Calculated properties

Task: estimate the r²SCAN+rVV10 result for Hg2Si3S8 [P-4].
Answer: bulk modulus K 38 GPa

Q: What does r²SCAN's bands with HSE06's correction to the gap (with spin-orbit coupling) give for full-Heusler Fe2TiGe [Fm-3m] (temperature: 600, doping: 21)?
A: The computed CBM − VBM energy difference with spin-orbit interaction (negative for overlap) is 1.75 eV.